Computed values

Q: What does HSE06-D3(BJ)//r2SCAN+rVV10 give for the reaction O-SiH2(NEt2)* + N2H4 → O-SiH2(NHNH2)* + HNEt2 (co-reactant's ligand exchange; following O-H* + SiH2(NEt2)2 → O-SiH2(NEt2)* + HNEt2; the grafted Si is bonded to one O of the surface) on hydroxylated α-cristobalite SiO2(101) (single silanols, 4.9 OH/nm²) (simulation cell of area 1.63 nm²) (remark: not checked against measurements)?
A: The adsorption energy E_ads of the reactant (negative = exothermic) is -0.88 eV, the ΔE_rxn (separated reactants → separated products) is 0.11 eV and the final-state energy with the by-product desorbed, referenced to the isolated reactants (best site found) is -0.17 eV.